DFT results

amorphous In-Ga-O with In:Ga = 3:1, In atom (bonded to 6 O; 2.47 Å from the defect) at interstitial H (charge -1; as a hydroxyl; nearest metals Ga at 2.5 Å, Ga at 2.5 Å, In at 2.5 Å, In at 2.6 Å and In at 2.7 Å)
functional: DFT-r2SCAN
remark: not checked against measurements; a learned potential made the glass; metals trap two of the electrons, and in HSE06 such forms are almost never as stable as charge +1; without the cell's charged background, about 0.2 eV higher per unit of positive charge; with the core hole its sign may differ
initial-state chemical shift of the In 1s binding energy from its mean in the defect-free film: 0.03 eV
initial-state In 1s core-level shift (CLS) from the same atom's binding energy in the pristine structure: 0.05 eV

Si(OSiH$_{3}$)$_{2}$(SiH$_{3}$)-SiH$_{3}$ + OH⁻ reaction in water (Si-Si cleavage, cluster model of Si under native SiO_x), 3 further explicit waters, etchant at 1 mol/L, associative path
functional: ωB97M-V/C-PCM//B3LYP-D4
remark: this method missed its lab check
free energy of the pre-reaction complex with respect to the isolated reactants at 25 °C: 43.0 kJ/mol
ΔG of the first intermediate (adduct) vs. separated reactants at 25 °C: -2.7 kJ/mol
Gibbs free energy of TS2 (Si–Si bond cleavage) relative to the separated reactants at 25 °C: 0.6 kJ/mol
second-intermediate free energy referenced to the free reactants (bond broken, entering group bonded to the centre, 25 °C): -24.6 kJ/mol
ΔG‡ for H transfer via TS3 measured from the separated reactants at 25 °C: -22.0 kJ/mol
G$_{rel}$ of the product complex (25 °C, reference: infinitely separated reactants): -133.3 kJ/mol

Ruddlesden-Popper phase Ca$_{4}$Zr$_{3}$O$_{10}$, stress-free, space group P21/c, the ideal Ruddlesden-Popper cell's axes a ≤ b
functional: DFT (LDA)
remark: the same calculation in PBEsol on the r2SCAN+rVV10 structure missed its lab check; the Ruddlesden-Popper cell can't hold tilts that may lower it
ε$_{∞}$ along a: 4.48
high-frequency dielectric constant along b: 4.48
optical permittivity ε$_{∞}$ along c: 4.38

C2 adsorbed on the ScSi (010) face terminated by scandium and silicon (c axis shortest, b axis longest)
functional: rev-vdW-DF2
q$_{Bader}$(ads): -2.09 e
adsorbate-induced work function change, one adsorbate per 1.16 nm²: 0.31 eV
wavenumber of the stiffest harmonic adsorbate mode: 1409 1/cm